First-principles data

* Er2Ti2O7 pyrochlore: r²SCAN distance to the next valence band 0.00 eV
* copper protactinium sulfide CuPaS3 (No. 63): r²SCAN distance to the next valence band 0.53 eV
* Pb2Te2O7 (No. 8): r²SCAN distance to the next valence band 0.25 eV
* sodium actinium iridium hydride Na2AcIrH8 (No. 164): r²SCAN distance to the next valence band 0.95 eV
* NaTbP2S6 (No. 2): r²SCAN distance to the next valence band 0.06 eV
* PrHoH2Br4 (No. 187): r2SCAN+rVV10 distance to the next valence band 0.43 eV
* YAgTeS (No. 4): r2SCAN+rVV10 distance to the next valence band 0.48 eV
* zinc hafnium chloride ZnHfCl6 (No. 163): r2SCAN+rVV10 distance to the next valence band 0.00 eV
* C10H8N8Pt (No. 15): r2SCAN+rVV10 distance to the next valence band 0.00 eV
* BeSO4·4H2O (I-4c2): r2SCAN+rVV10 distance to the next valence band 0.00 eV
* KGeSe3 (No. 2): r2SCAN+rVV10 distance to the next valence band 0.23 eV
* cesium rubidium yttrium fluoride Cs2RbYF6 (No. 225): r²SCAN distance to the next valence band 0.00 eV
* C17H13N3O2S (P-1): r2SCAN+rVV10 distance to the next valence band 0.00 eV
* sodium zirconium bromide Na2ZrBr6 (No. 162): r2SCAN+rVV10 distance to the next valence band 0.20 eV
* TiCoOsAl intermetallic (No. 216): r²SCAN distance to the next valence band 0.00 eV
* MgAl2GeN4 (I-42m): r²SCAN distance to the next valence band 0.00 eV
* Tl2BaP4O12 (I-4): r²SCAN distance to the next valence band 0.47 eV
* RbC2O2 (No. 12): r²SCAN distance to the next valence band 0.49 eV
* Nb3O2Cl5 (No. 58): r²SCAN distance to the next valence band 0.00 eV
* Tl2YInBr6 (R3): r2SCAN+rVV10 distance to the next valence band 0.92 eV
* KHF2 (R-3m): r²SCAN distance to the next valence band 0.00 eV
* Ba2BiSbO6 (Fm-3m): r²SCAN distance to the next valence band 1.23 eV
* LiAl(SeO4)2 (No. 12): r²SCAN distance to the next valence band 0.38 eV
* K2NaCo(CN)6 (P21/c): r²SCAN distance to the next valence band 0.00 eV